Simulation summary

Si-site vacancy in the interface region of SiO2 on a 4H-SiC(1-100) substrate, 3.8 Å into the 4H-SiC from interface 2, at a site bonded to 4 C by hybrid DFT (HSE06) (remark: one site in one model; the defect moves or rebonds away from this site; this method missed its lab check) → transition level above valence band of 4H-SiC (+2/+1) 1.21 eV, transition level below conduction band of 4H-SiC (+2/+1) 1.93 eV, transition level above valence band of amorphous SiO2 (+2/+1) 3.70 eV, transition level below conduction band of amorphous SiO2 (+2/+1) 3.77 eV, transition level above valence band of 4H-SiC (+1/0) 1.89 eV, transition level below conduction band of 4H-SiC (+1/0) 1.24 eV